Simulation summary

Compound & Symmetry & Case & Functional & Remark & Result \\
\hline
a-Sb–Se (7 at.% Sb and 93 at.% Se) & - & - & r2SCAN+rVV10 & - & average coordination number 2.069; formation energy 0.041 eV atom⁻¹ \\
KBiS$_2$ (10$\bar{1}$4) [R$\bar{3}$m] on an AlInP$_2$ (100) [P$\bar{4}$m2] [zincblende (110)] substrate & - & - & r2SCAN+rVV10 with HSE06 band edges & this method missed its lab check & CBM of KBiS$_2$ relative to AlInP$_2$ -1.41 eV \\
Sc$_2$CoCu & No. 123 & - & r2SCAN & - & Weiss constant θ 343 K \\
Cd$_5$Te$_4$Se & No. 156 & electron transport & HSE06+SOC & - & peak relaxation-time-normalized power factor at 300 K 1.2 ×10¹⁰ W/(m K² s); peak relaxation-time-normalized power factor at 600 K 2.5 ×10¹⁰ W/(m K² s); peak relaxation-time-normalized power factor at 900 K 3.8 ×10¹⁰ W/(m K² s) \\